DFT results

## [Au(NH₃)₂]⁺(aq), S = 0 state in a linear coordination environment
B3LYP-D4/C-PCM with no outer waters results
maximum harmonic vibrational wavenumber: 3542 cm-1